First-principles data

Q: What does HSE give for the Y-Y pair (Y_Zr–Y_Zr) in zircon (ZrSiO4) (charge -1, spin 1/2, about Cs symmetry, nucleus: Zr with 8 O at 2.12 to 2.30 Å, 4.1 Å from the atom with the most spin) (remark: the isotropic part lacks core polarization)?
A: The ⁹¹Zr anisotropic hyperfine coupling constant b (A∥ = a + 2b) is -0.24 MHz.